Computed values

(110)-oriented silicon with hydrogen surface termination outside the reaction site, band of the rock of SiH2 bonded to Ge and Si (mixed with the rock of SiH3 bonded to Si; one mode per cell) at the reacting site after the step Si2H6(g) → Si2H5* + H* (at two bonded surface atoms (bare Si and bare Ge)), 1.3 nm² cell by GGA-PBEsol (remark: the product may have lower forms; less sure, as it couples to atoms that were held) => harm. freq. 305 cm-1
HfZrO4 (space group Pc), F on O's site next to La on Hf's site, polar orthorhombic phase, Hf and Zr in alternate (001) planes, charge -1, spin 1/2, on the O site with 1 Hf and 2 Zr at a mean 2.11 Å, about C1 symmetry, nucleus: Zr with 7 O at 2.07 to 2.21 Å, 3.31 Å from the atom with the most spin by HSE (remark: hardly checked against measurements for such a metal; the orbital term is left out, and may be large; the isotropic part lacks core polarization) => axial hyperfine parameter b of ⁹¹Zr (defined by A∥ = a + 2b) -3.15 MHz
Ga2O3 (amorphous), one Ar atom, at one cell's bottleneck, centred 1.81 Å from the nearest atom of the undisturbed glass, closest contact Ar to O 2.50 Å by rev-vdW-DF2 on r2SCAN+rVV10 geometries (remark: not checked against measurements; a learned potential made the glass; bonds of the glass change; what the saddle joins is unconfirmed; a lower path may be missing; the top is approximate, as no saddle converged) => E_a for permeation (highest transition state on the easiest route through the glass vs. the free gas) 5.37 eV, percolation barrier for diffusion through the glass, measured from the deepest site 4.22 eV
reaction Ru(PhEt)(chd)* → Ru(cyclo[C(CHCH3)CHCHCHCHCH])(chd)* + H* on Ru(10-11), PhEt: ethylbenzene, chd: 1,3-cyclohexadiene by harmonic transition-state theory on RPBE//rev-vdW-DF2 (remark: an adsorbate's ring lies on the surface, and has nearly left its metal) => log10(k_rev/s⁻¹) at 300 °C, per site at unit coverages -11.6